rock-salt cadmium telluride [Fm-3m], +0.8% uniaxial strain along [001] | HSE | density of states within about 0.2 eV of the Fermi level: 0.322 states/eV per atom | mean Fermi velocity: 5.164 10⁵ m/s | energy relative to the unstrained cell: 0.239 meV/atom | uniaxial stress, positive in tension: 0.558 GPa
L12 TiRh3, +3.6% biaxial strain in the (110) plane | HSE12s | mean Fermi velocity: 5.737 10⁵ m/s
In7Zn5 [Pmm2] | r²SCAN | volume: 21.3 Å³ per atom
CaFeIrGe2 [I-4m2] | HSE | density of states within about 0.2 eV of the Fermi level: 0.287 states/eV per atom | spin polarisation near the Fermi level: 17.26 % | largest spin moment on one atom: 3.202 μB
SrPbCr2O8 [I-4m2], on the lattice of SrCaCr2O8 | r²SCAN | elastic constant C11: 162.9 GPa | elastic constant C12: 35.47 GPa | elastic constant C13: 59.45 GPa | elastic constant C33: 231.4 GPa | elastic constant C44: 20.24 GPa
Pb2Cd3SnS6 [P3m1] | M06-SX | calculated smallest direct gap: 1.199 eV
rock-salt cobalt(II) oxide [Fm-3m], +1.6% biaxial strain in the (110) plane | PBEsol+DMFT (remark: not the ground state) | largest lasting moment of a d shell in the paramagnet: 2.858 μB | largest instantaneous moment of a d shell: 2.882 μB
AgPd3Au2Sn8 [Pm] | r²SCAN | density of states within about 0.4 eV of the Fermi level: 0.349 states/eV per atom
NiAs-type magnesium sulfide [P63/mmc] | GGA-PBEsol | calculated smallest direct gap: 3.523 eV
BaSrLaRuO6 [F-43m] | OFR2 (remark: not the ground state) | volume: 15.3 Å³ per atom
MgHgSe2 [C2/c] | GGA-PBEsol | mean distance from the Se site to its 3 nearest neighbours: 2.589 Å
AgNaAl2Te4 [I-4] | SG4 | energy of formation: -0.37 eV per atom